According to PBEsol ΔSCF on r²SCAN+rVV10 geometries, a surface Si atom (bonded to H and 2 Si, and to Co of the adsorbate; 0.3 Å above the adsorbate-free surface's top heavy atom) beside the adsorbed product of the step Si-H* + CoCp2 → Si-Co(C5H5)* + CpH on H/Si(100)-(2×1) (1 ML, one H per dimer atom) (adsorption density 0.85 nm⁻²) (remark: its lab check passed, but had no case like this; the product may have lower forms) has a Si 2p3/2 core-level binding energy (CLBE, from the surface's pre-adsorption vacuum level, aligned to one measured peak) of 104.19 eV and a Si 2p3/2 binding energy shift relative to the substrate peak of 0.20 eV. At the PBEsol ΔSCF on r²SCAN+rVV10 geometries level, a surface Si atom (bonded to 4 O; 3.0 Å below the surface's top heavy atom; one of 4 alike) of (101)-oriented α-cristobalite SiO2 with 4.9 × 10¹⁴ surface NH2 groups/cm² (remark: its lab check passed, but had no case like this; one of several forms of this termination; the surface is metastable, as it has a lower form) shows a Si 2p3/2 binding energy (referenced to the vacuum level, calibrated to one measured line) of 106.75 eV.